Computed values

DFT-PBEsol predicts that SrPb2Bi (space group P4/mmm) (+0.8% biaxial strain in the (110) plane) (remark: without LO-TO splitting) has a maximum zone-center phonon frequency (no LO-TO splitting) of 127 cm⁻¹.
vdW-DF-cx gives lead tin mercury sulfide (Pb2Sn3HgS6) (space group Cm) (remark: doubtful) a hole effective mass (harmonic mean over directions) of 0.578 m_e.
BEEF-vdW gives Hg2Zn3SeTe4 (space group R3m) (remark: doubtful: it includes the strain energy of another functional's geometry) a formation energy per atom of -0.28 eV per atom.
PBEsol+D3(BJ) gives lithium gold oxide (LiAuO2) (space group Cmcm) a formation energy per atom of -0.74 eV per atom.